At the r2SCAN level, HfTiGaC [P-3m1] shows a resistivity from phonons at 300 K (in the basal plane) of 13.13 μΩ cm, a resistivity from phonons at 300 K (along c) of 83.52 μΩ cm, an electron-phonon coupling constant λ of 0.233 and an electrons' mean free path at 300 K of 9.793 nm.